Simulation summary

We ran r2SCAN ΔSCF on r2SCAN+rVV10 geometries on an N atom (in C6H18N3Sn; bonded to 2 C and Sn, and to Ti of the surface; one of 3 alike) of the adsorbed product of the step Sn(NMe2)4 → Sn(NMe2)3* + NMe2* on bare TiN(100) (coverage 0.86 per nm²) (remark: its lab check passed, but had no case like this; the product may have lower forms; the hole is probably overscreened in this small cell) and found that its core-level N 1s binding energy (from the Fermi level, calibrated to one measured line) is 399.18 eV, its core-level N 1s binding-energy shift (relative to the substrate's own line) is 1.97 eV and its final-state (screening) part of the N 1s shift (relative to the substrate's own line) is 1.19 eV.